DFT results

Task: estimate the r2SCAN result for Y₂Rh₉Zn₈ (#166).
Answer: formation energy -0.44 eV/atom